First-principles data

Mg3Hf2ZrIr3In3 in Imm2 was studied in GGA-PBEsol (remark: doubtful), where its ε_∞ (isotropic average) equals 19.72 and its direction-averaged n(0) equals 4.441.